Calculated properties

Within transition-state theory on rev-vdW-DF2//r2SCAN+rVV10, the reaction O-H* + Ta(NMe2)5 → O-Ta(NMe2)4* + HNMe2 (Ta(NMe2)5 = pentakis(dimethylamido)tantalum) on OH-terminated amorphous HfO2 (6.7 OH nm⁻²) (1.19 nm² periodic slab, gas held at 10 Pa) (remark: this method missed its lab check on sticking probabilities; a lower, reacted state exists; an upper limit; no saddle was found; one patch of a glass that a learned potential made) is found to have a common logarithm of the net per-site reaction rate in s⁻¹ at 150 °C, competition from other reactions ignored of 4.1, a common logarithm of the net per-site reaction rate in s⁻¹ at 250 °C, competition from other reactions ignored of 4.1, a common logarithm of the net per-site reaction rate in s⁻¹ at 350 °C, competition from other reactions ignored of 3.9 and a common logarithm of the net per-site reaction rate in s⁻¹ at 450 °C, competition from other reactions ignored of 3.2. Within transition-state theory on rev-vdW-DF2//r2SCAN+rVV10, the reaction C-H* + RuO4 → C-(RuO4·H)* on methylated amorphous SiO2 (a model of SiOCH), with 2.8 Si-CH3 and 1.4 OH per nm² (1.45 nm² cell, gas at 10 Pa) (remark: this method missed its lab check on sticking probabilities; a lower, reacted state exists; one patch of a glass that a learned potential made; the slab may have a lower form) is found to have a common logarithm of the net per-site reaction rate in s⁻¹ at 150 °C, competition from other reactions ignored of -9.5, a common logarithm of the net per-site reaction rate in s⁻¹ at 250 °C, competition from other reactions ignored of -7.7, a common logarithm of the net per-site reaction rate in s⁻¹ at 350 °C, competition from other reactions ignored of -6.4 and a common logarithm of the net per-site reaction rate in s⁻¹ at 450 °C, competition from other reactions ignored of -6.3. Within transition-state theory on r2SCAN+rVV10, the reaction N-H* + Ru(dmpd)2 → N-Ru(dmpd)* + Hdmpd (Ru(dmpd)2 = bis(2,4-dimethylpentadienyl)ruthenium) on β-Si3N4(0001) with 6.0 × 10¹⁴ cm⁻² OH and 6.0 × 10¹⁴ cm⁻² NH (1.50 nm² periodic slab, gas held at 10 Pa) (remark: this method missed its lab check on sticking probabilities; a higher saddle may lie on the way; the slab has a lower form; with estimated vibrations) is found to have a common logarithm of the net per-site reaction rate in s⁻¹ at 150 °C, competition from other reactions ignored of -19.0, a common logarithm of the net per-site reaction rate in s⁻¹ at 250 °C, competition from other reactions ignored of -15.6, a common logarithm of the net per-site reaction rate in s⁻¹ at 350 °C, competition from other reactions ignored of -13.2 and a common logarithm of the net per-site reaction rate in s⁻¹ at 450 °C, competition from other reactions ignored of -11.5. Within transition-state theory on optB88-vdW//r2SCAN+rVV10, the reaction Hf(NMe2)4 → Hf(NMe2)3* + NMe2* (Hf(NMe2)4 = tetrakis(dimethylamido)hafnium) at a full inhibitor layer of butanal (bound by butanal → C4H7O* + ½ H2; 4.0 per nm²), less one molecule per cell, on W(110) (clean surface) (1.48 nm² periodic slab, gas held at 10 Pa) (remark: not checked against measurements; the product can fall back, so it assumes a further step that takes 1 s; with estimated vibrations) is found to have a common logarithm of the net per-site reaction rate in s⁻¹ at 150 °C, competition from other reactions ignored of -5.9, a common logarithm of the net per-site reaction rate in s⁻¹ at 250 °C, competition from other reactions ignored of -8.5 and a common logarithm of the net per-site reaction rate in s⁻¹ at 350 °C, competition from other reactions ignored of -10.3. The reaction Ru(chd)(CO)3 → C9H7O3Ru* + H* (by C-H scission; Ru(chd)(CO)3 = tricarbonyl(1,3-cyclohexadiene)ruthenium) at a full inhibitor layer of (dimethylamino)trimethylsilane (bound by SiMe3(NMe2) → SiC5H14N* + ½ H2; 1.9 per nm²) on bare Ru(0001) (1.57 nm² cell, gas at 10 Pa) was studied in transition-state theory on optB88-vdW//r2SCAN+rVV10 (remark: not checked against measurements; from a constrained structure, not a true saddle; the inhibitors move aside, over an unknown barrier; the top may be a constrained point on the way into the layer; with estimated vibrations), where its common logarithm of the net per-site reaction rate in s⁻¹ at 150 °C, competition from other reactions ignored equals -8.7, its common logarithm of the net per-site reaction rate in s⁻¹ at 250 °C, competition from other reactions ignored equals -7.4 and its common logarithm of the net per-site reaction rate in s⁻¹ at 350 °C, competition from other reactions ignored equals -6.5.